DFT results

Si dangling bond (backed by two N and one O) near the interface of SiO2 on Si3N4, 0.7 Å into the amorphous Si3N4 from interface 2 by HISS (remark: one site in one model; the same calculation in HSE06 missed its lab check) -> E_t − E_v (0/-1), a-Si3N4 3.03 eV